transition-state theory on rev-vdW-DF2//r2SCAN+rVV10 (no better than guessing on published processes) run on clean W(110) vs. a-Si₃N₄, σ(NH₂) = 4.3 nm⁻², σ(NH) = 4.3 nm⁻², initial uptake of HfCl4 after the inhibitor trimethoxy(phenyl)silane (100 Pa; a full layer wherever it stays), precursor at 10 Pa (remark: this method missed its lab check on sticking probabilities; first steps on ideal surfaces, not a film's selectivity; one patch of a glass that a learned potential made; the limits are for a further step that takes 1 s or no time; the slab has a lower form; this approach missed its lab check on selectivity; uptake on Si3N4 may be too high; uptake on W(110) may be too high) finished: minimum log10 ratio of the uptake rate on W(110) to that on Si₃N₄ at 350 °C = -1.1, upper bound for the uptake rate on W(110) relative to that on Si₃N₄, as log10, at 350 °C = 0.0